First-principles data

crystal; symmetry; case; theory; remark; result
SeSn3Te2; P-3m1; +1% [0001] uniaxial strain; DFT (PBEsol); -; "energy relative to the unstrained cell 0.420 meV/atom; uniaxial stress, positive in tension 0.468 GPa"
Pt2Ag5Au5; Pmmm; +2% uniaxial strain along [010], other dimensions held; EAM (force field); -; "energy relative to the unstrained cell 3.358 meV/atom; uniaxial stress, positive in tension 3.161 GPa"
CrNiPdPt; P2/m; +1.6% equibiaxial strain in (010); SevenNet-l3i5 (machine-learned potential); -; "energy relative to the unstrained cell 6.673 meV/atom; mean in-plane stress, positive in tension 4.939 GPa"
Mn3Ni5; Cmmm; -1% [010] uniaxial strain; MEAM (force field); doubtful: it relaxed to a cell whose proportions differ from the given one's by over 8%; "energy relative to the unstrained cell 0.443 meV/atom; uniaxial stress, positive in tension -1.205 GPa"
Ag3BGa2O12Zn6; I222; (010) biaxial strain, ε∥ = +2.25%, ε⊥ = 0; CHGNet 0.3.0 (machine-learned potential); -; "energy relative to the unstrained cell 9.798 meV/atom; mean in-plane stress, positive in tension 5.367 GPa"
BeCaO2; I-42d; +1.5% equibiaxial strain in (001); PET-OMat-S (machine-learned potential); -; "energy relative to the unstrained cell 3.396 meV/atom; mean in-plane stress, positive in tension 3.618 GPa"
ordered Sn0.8Ge0.2Te; I4/mmm; +3% [001] uniaxial strain; MS0; -; "energy relative to the unstrained cell 10.77 meV/atom; uniaxial stress, positive in tension 3.425 GPa"
GeMnZr; I4/mmm; +2.25% [001] uniaxial strain; SCAN; doubtful; "energy relative to the unstrained cell 5.390 meV/atom; uniaxial stress, positive in tension 4.588 GPa"
AuO2Rh; R-3m; sheared by +5.4% between the [1-100] and [0001] axes; hybrid DFT (HSE06); -; "energy relative to the unstrained cell 4.061 meV/atom; shear stress 1.925 GPa"
Bi2O6U; P-3m1; +1.5% equibiaxial strain in (0001); PET-MAD-S 1.6+D3(BJ) (machine-learned potential); -; "energy relative to the unstrained cell 5.131 meV/atom; mean in-plane stress, positive in tension 3.873 GPa"
CaPbSr; Pnma; sheared by +1.2% between the [010] and [001] axes; DFT (PBEsol); -; "energy relative to the unstrained cell 0.368 meV/atom; shear stress 0.282 GPa"
Sr4CrFeO6; C2/m; +1.6% uniaxial strain along [001]; MACE-MPA-0 (machine-learned potential); -; "energy relative to the unstrained cell 0.864 meV/atom; uniaxial stress, positive in tension 1.206 GPa"
Cu8Pd; I4/mmm; +1.2% [001] uniaxial strain; MEAM (force field); -; "energy relative to the unstrained cell 0.405 meV/atom; uniaxial stress, positive in tension 0.926 GPa"
Li8SnGeO8; Amm2; +3% shear strain between [010] and [001]; rigid-ion Morse (force field); -; "energy relative to the unstrained cell 0.898 meV/atom; shear stress 0.933 GPa"
Mo3V5; P4/mmm; +1.2% [001] uniaxial strain; CHGNet 0.3.0 (machine-learned potential); -; "energy relative to the unstrained cell 0.723 meV/atom; uniaxial stress, positive in tension 1.331 GPa"
Cu2HgO4Si; Pmn21; uniaxial [010] strain of -2.25%, laterally clamped; BEEF-vdW; -; "energy relative to the unstrained cell 2.154 meV/atom; uniaxial stress, positive in tension -2.101 GPa"